DFT results

Task: estimate the DFT (r2SCAN) result for the GaAu₅Mg (112) surface in P4/mmm, #123 (terminated by 2 Au over MgAuGa).
Answer: direction-averaged surface stress (tensile positive) 2.3 N/m

Task: estimate the r2SCAN+rVV10 result for La2NI2Cl in C2/m.
Answer: calculated minimum direct band gap 2.25 eV and calculated SOC-corrected band gap 1.83 eV